a-InGaZnO4 cooled at a rate of 270 × 10¹² K/s, Ga atom (bonded to 4 O; 3.35 Å from the defect) at interstitial H (charge -1; as a hydroxyl; nearest metals Ga at 2.6 Å, Zn at 2.6 Å, Ga at 2.7 Å, Zn at 2.7 Å and In at 3.0 Å) by HSE06 on r²SCAN geometries (remark: such values missed their lab check; a learned potential made the glass; it may ionize in a larger cell; metals trap two of the electrons, and in HSE06 such forms are almost never as stable as charge +1; includes a lasting rearrangement of the glass) → ⁷¹Ga quadrupolar coupling constant C_Q 13.7 MHz